DFT results

At the r²SCAN+rVV10 level, TaNi3 (010) (Pmmn) grown on BAs (110) (F-43m) (remark: this method failed a lab check: work of separation) shows an ideal work of separation (W_sep) of 3.38 J/m2.
According to r²SCAN+rVV10, NaCl (100) (Fm-3m) grown on CaSnO3 (10-14) (R-3), lattice match 2 has an ideal work of separation (W_sep) of 0.506 J/m2, a minimum interfacial distance of 2.25 angstrom and an interface dipole (ID) of -0.636 eV.
According to DFT (r2SCAN), Sc3InO [Pm-3m] has a magnetization M of 0.0 Bohr magnetons per atom.
At the r²SCAN+rVV10 with HSE06 band edges level, P63mc AlN(11-20) on P-3m1 Rb2PtC2(10-10) shows a valence band discontinuity ΔEv (positive if higher in AlN) of -3.69 eV and a conduction band discontinuity ΔEc (positive if higher in AlN) of 0.466 eV.
According to r²SCAN+rVV10, CoAl (110) (Pm-3m) grown on NiAl (111) (Pm-3m), lattice match 3 has an ideal work of separation (W_sep) of 3.54 J/m2, a minimum interfacial distance of 2.32 angstrom and a Φ(CoAl) − Φ(NiAl) of 0.536 eV.
At the HSE06+SOC level, the In0.5Ga0.5As/AlAs0.6875Sb0.3125 heterojunction, strained to In0.375Ga0.625As (001) shows a conduction band discontinuity ΔEc (positive if higher in AlAs0.6875Sb0.3125) of 0.722 eV, a valence band discontinuity ΔEv (positive if higher in In0.5Ga0.5As) of 0.169 eV, a computed Eg(In0.5Ga0.5As) of 0.708 eV and a computed Eg(AlAs0.6875Sb0.3125) of 1.60 eV.
According to r²SCAN+rVV10, CoAl (100) (Pm-3m) grown on LaP (100) (Fm-3m) (remark: this method failed a lab check: work of separation) has an ideal work of separation (W_sep) of 3.43 J/m2.
According to r²SCAN+rVV10, KI (110) (Fm-3m) grown on Ga7Te10 (01-12) (R32), lattice match 2 has an ideal work of separation (W_sep) of 0.382 J/m2, a minimum interfacial distance of 2.62 angstrom and an interface dipole (ID) of -0.846 eV.
At the HSE06+SOC level, the In0.125Ga0.875As0.125Sb0.875/AlAs0.1875Sb0.8125 heterojunction, strained to AlAs0.1875Sb0.8125 (001) shows a conduction band discontinuity ΔEc (positive if higher in AlAs0.1875Sb0.8125) of 0.511 eV, a valence band discontinuity ΔEv (positive if higher in In0.125Ga0.875As0.125Sb0.875) of 0.551 eV, a computed Eg(In0.125Ga0.875As0.125Sb0.875) of 0.430 eV and a computed Eg(AlAs0.1875Sb0.8125) of 1.49 eV.
According to r²SCAN+rVV10, P63/mmc Ti(0001) on P63mc ZnO(11-20) (remark: this method failed a lab check: work of separation) has an ideal work of separation (W_sep) of 4.54 J/m2.
According to DFT (r2SCAN), the interface between Gd3Si5 and ZnSe (001) has an interfacial energy of -0.837 J/m2.
At the a dielectric-dependent hybrid+SOC level, BiGaO3/NaSbO3 on CaTiO3(001) shows a valence band discontinuity ΔEv (positive if higher in BiGaO3) of 1.91 eV, a computed Eg(BiGaO3) of 3.41 eV and a computed Eg(NaSbO3) of 3.94 eV.